{"formula": "LiZn2AlS4", "sg": "Pmn21", "xc": "the Wannier-Mott model (on r2SCAN's masses and permittivity)", "computed electron–hole binding energy counted in the optical gap E_opt [eV]": 0.12}
{"formula": "CsSnCl3", "sg": "R3m", "xc": "the Wannier-Mott model (on r2SCAN's masses and permittivity)", "computed electron–hole binding energy counted in the optical gap E_opt [eV]": 0.10}